Simulation summary

Task: estimate the G0W0@ωB97X-D3(BJ)//ωB97X-D3(BJ) result for gaseous Fe(dmbd)(CO)3 (name: tricarbonyl(2,3-dimethylbutadiene)iron) (remark: not checked against measurements).
Answer: IE of occupied level 25, numbered from the top with degenerate levels merged 24.0 eV, IE of occupied level 26, numbered from the top with degenerate levels merged 26.4 eV and IE of occupied level 27, numbered from the top with degenerate levels merged 34.5 eV

Task: estimate the G0W0@ωB97X-D3(BJ)//ωB97X-D3(BJ) result for gaseous CoFCl2 (name: dichlorofluorocobalt) (remark: not checked against measurements).
Answer: IE of occupied level 25, numbered from the top with degenerate levels merged 35.6 eV and IE of occupied level 26, numbered from the top with degenerate levels merged 36.5 eV

Task: estimate the G0W0@ωB97X-D3(BJ)//ωB97X-D3(BJ) result for gaseous Rh(thd) (name: (2,2,6,6-tetramethyl-3,5-heptanedionato)rhodium) (remark: not checked against measurements; a ground state's spin is unsure; spin-contaminated).
Answer: IE of occupied level 25, numbered from the top with degenerate levels merged 20.7 eV, IE of occupied level 26, numbered from the top with degenerate levels merged 22.2 eV, IE of occupied level 27, numbered from the top with degenerate levels merged 23.4 eV, IE of occupied level 28, numbered from the top with degenerate levels merged 25.6 eV and IE of occupied level 29, numbered from the top with degenerate levels merged 31.2 eV

Q: What does G0W0@ωB97X-D3(BJ)//ωB97X-D3(BJ) give for gaseous IrCl3(OH) (name: trichloro(hydroxo)iridium) (remark: not checked against measurements)?
A: The IE of occupied level 25, numbered from the top with degenerate levels merged is 17.9 eV, the IE of occupied level 26, numbered from the top with degenerate levels merged is 18.4 eV, the IE of occupied level 27, numbered from the top with degenerate levels merged is 25.2 eV, the IE of occupied level 28, numbered from the top with degenerate levels merged is 25.8 eV, the IE of occupied level 29, numbered from the top with degenerate levels merged is 31.1 eV and the IE of occupied level 30, numbered from the top with degenerate levels merged is 31.8 eV.